Calculated properties

| Formula | Symmetry | Functional | Mixing energy relative to BN and BAs in the F-43m structure [meV/atom] |
|---|---|---|---|
| B4As3N | P-43m | RPA@r²SCAN | 477.1 |